First-principles data

r²SCAN predicts that CsNi3B3 [Cmcm, No. 63] has a surface energy of the lowest termination of the easiest face of 0.02 J/m².
r2SCAN+rVV10 predicts that the (0001) surface of ScInS2 [R-3m] has an ionization energy of 4.7 eV.
HSE predicts that In2GaAlAs4 [R3m, No. 160] has a computed least direct gap of 0.79 eV and a computed band gap with spin-orbit coupling of 0.66 eV.
r²SCAN gives a (10-10)-oriented surface of HfPtGe [P6_3mc, No. 186] a work function of 3.7 eV.
r2SCAN+rVV10 predicts that Mg2ZrTe4 [Cmmm, No. 65] has a shear modulus of 24 GPa and a Young's modulus of 60 GPa.
HSE06+D3 gives Ba2AsF [Pca21] a computed least direct gap of 1.96 eV, a computed band gap with spin-orbit coupling of 1.82 eV, a density of 5.23 g/cm³ and an energy above competing phases of 53 meV/atom.
r²SCAN gives TlAl7Cr8Sb8O48 [Cmm2, No. 35] a volume of 10 Å³ per atom.
r2SCAN+U predicts that TiOsCl6 [Fdd2] has a magnetic moment of 0.0 μB per atom.
r²SCAN gives Ti5GeC2N2 [P6_3/mmc, No. 194] a magnetic moment of 0.0 μB per atom.
r²SCAN gives a (20-25)-oriented surface of Mg2CuZn3 [R-3m, No. 166] a surface energy of 1.3 J/m².
r2SCAN+rVV10 gives a (001)-oriented surface of Ba4MnCu4Al [P2/m, No. 10] a surface energy of 0.3 J/m².
r2SCAN+rVV10 gives PbSc4S3 [I4/mmm, No. 139] a mean surface energy of the equilibrium shape of 0.62 J/m², a share of the equilibrium shape on its main form of face of 72 %, a flatness of the equilibrium shape of 1, an elongation of the equilibrium shape of 1.26, a sphericity of the equilibrium shape of 0.80 and a formation energy of a 5 nm particle of -1.526 eV per atom.
r2SCAN+rVV10 gives Ag2In2SiS6 [Cc, No. 9] a volume of 23 Å³ per atom.
r²SCAN gives a (01-15)-oriented surface of Ti3Cr2Tc2 [R-3m, No. 166] a surface energy of 2.5 J/m².
r2SCAN+rVV10 gives Pt7AuSb16 [P-1, No. 2] a mean energy of a set of vacancies of 2.10 eV.
HSE gives SrLa23V7BO48 [Pm, No. 6] (remark: the magnetic order is undecided) a magnetic moment of 0.2 μB per atom.
r²SCAN gives Na3BaMo4O12 [Im-3] a volume of 12 Å³ per atom.
r²SCAN gives RbKPdTeO5 [Pmmn, No. 59] a formation energy of -1.3 eV per atom.
r2SCAN+rVV10 gives KC4 [Pmma, No. 51] a magnetic moment of 0.0 μB per atom.
GGA-PBEsol predicts that TiNiGe half-Heusler has a mean surface energy of the equilibrium shape of 2.25 J/m², a flatness of the equilibrium shape of 1, an elongation of the equilibrium shape of 1, a sphericity of the equilibrium shape of 0.94 and a formation energy of a 5 nm particle of -0.482 eV per atom.
r²SCAN gives AcPd4Au [Cmmm, No. 65] a density of 12.08 g/cm³, an energy above competing phases of -21 meV/atom, a cohesive energy of 4.56 eV/atom and a states at Fermi level of 0.47 per eV per atom.
DFT-LDA gives RbBaZrNbO6 [F-43m, No. 216] a binding energy of a hydrogen-like donor of 1.3 meV, an orbital radius of a hydrogen-like donor of 50.6 Å and a static permittivity that screens a point charge of 103.7.
r2SCAN+rVV10 predicts that Sc33As8S32 [C2/m] has a mean surface energy of the equilibrium shape of 0.60 J/m², a share of the equilibrium shape on its main form of face of 46 %, a flatness of the equilibrium shape of 2.43, an elongation of the equilibrium shape of 1.01, a sphericity of the equilibrium shape of 0.76 and a formation energy of a 5 nm particle of -1.926 eV per atom.
r2SCAN+U predicts that GeMo2O5 [C2/c] has a shear modulus of 79 GPa and a Young's modulus of 207 GPa.
HSE predicts that MgGa2N2 [P6_3/mmc, No. 194] has a computed band gap of 2.4 eV.
r²SCAN gives ReIr2 [Cmcm, No. 63] a density of 22.16 g/cm³, an energy above competing phases of -23 meV/atom, a cohesive energy of 7.51 eV/atom and a states at Fermi level of 0.51 per eV per atom.
r²SCAN gives a (111)-oriented surface of Ca5Sn2 [Cccm, No. 66] (remark: perhaps lowered by a distortion) a surface energy of 0.7 J/m².
r²SCAN gives CsLa2Ir6Al2As4 [I4/mmm, No. 139] a density of 10.35 g/cm³, an energy above competing phases of 177 meV/atom, a cohesive energy of 5.43 eV/atom and a states at Fermi level of 0.69 per eV per atom.
r²SCAN gives the (101) surface of TiTa3Si2 [P21/m] a surface energy of 2.6 J/m².
r2SCAN+rVV10 gives CsScPt3 [P-3m1, No. 164] a density of 7.38 g/cm³, an energy above competing phases of 271 meV/atom, a cohesive energy of 5.29 eV/atom and a states at Fermi level of 0.63 per eV per atom.
r²SCAN gives Pt2PbSn3 [Pn-3m, No. 224] a magnetic moment of 0.0 μB per atom.
r²SCAN predicts that AlHf2SbN2 [P63/mmc] has a computed band gap of 0.0 eV.